Calculated properties

When the etch step (*O)3SiBr + HF(g) → (*O)3SiF + HBr(g) (HF replacing Br) on α-cristobalite SiO2 cut along the (101) plane and hydroxylated to 4.9 Q³ Si–OH groups per nm² (simulation cell of 1.63 nm²) is calculated with r²SCAN+rVV10 (remark: not checked against measurements), the reactant adsorption energy (negative if bound) is -0.55 eV, the ΔE_rxn with reactants and products at infinite separation is -0.59 eV, the energy of the adsorbed products relative to the separated reactants is -0.90 eV and the E_des of the gaseous product is 0.31 eV. When the etch step (*Si)2(*SiCl)Si• + C2F6(g) → (*Si)2(*SiCl)SiF + CF3(CF2)(g) (the dangling bond taking F from C2F6) on silicon (100)-(2×1) with a single chlorine on each dimer atom (surface area of 1.18 nm² per cell) is calculated with HSE06-D3(BJ)//r²SCAN+rVV10 (remark: not checked against measurements), the adsorption energy before reaction (negative if bound) is -0.19 eV, the ΔE (separated reactants → separated products) is -0.30 eV, the reaction energy before product desorption, relative to the separated reactants is -0.49 eV and the E_des(product) is 0.20 eV. When the etch step (*N)2(*NH)SiF + HF(g) → (*N)(*NH)SiF2 + *NH (HF breaking the Si-N back bond (to *N), with a neighbouring group of the surface as the proton's relay) on β-Si3N4(0001) with 6.0 NH2 and 6.0 NH per nm² (1.50 nm² cell) is calculated with HSE06-D3(BJ)//r²SCAN+rVV10 (remark: not checked against measurements), the adsorption energy before reaction (negative if bound) is -0.71 eV, the reaction energy relative to the separated reactants is 0.20 eV and the best-site reaction energy, ΔE_r, with the separated reactants as the zero of energy is -0.13 eV. When the reaction PH3(g) → PH2* + H* (dissociative adsorption) at the two atoms of one dimer (bare Ge and bare Ge) on otherwise H-covered Si(001)-2×1 (2.36 nm² cell) is calculated with HSE06-D3(BJ)//r²SCAN+rVV10 (remark: not checked against measurements), the adsorption energy before reaction (negative if bound) is -1.10 eV and the reaction energy from separated reactants to product is -1.92 eV. When the reaction SiH3CH3(g) → SiH3* + CH3* (dissociative adsorption) at the two atoms of one dimer (bare Ge and bare Ge) on otherwise H-covered Ge(001) with a (2×1) reconstruction (A = 2.56 nm² per surface cell) is calculated with r²SCAN+rVV10 (remark: not checked against measurements), the adsorption energy before reaction (negative if bound) is -0.49 eV and the reaction energy from separated reactants to product is -1.57 eV.